First-principles data

LAK run on Hf3S4Se2 (#156) (remark: doubtful: it includes the strain energy of another functional's geometry) finished: formation enthalpy = -1.72 eV per atom
PET-OMat-S (machine-learned potential) run on Hf2TaWC4 (#139) finished: formation enthalpy = -0.63 eV per atom
r²SCAN run on NaIrS2 (#166) finished: formation enthalpy = -0.61 eV per atom
r²SCAN run on FeIr2Cd3 (P4/mmm) (remark: not the ground state) finished: formation enthalpy = 0.29 eV per atom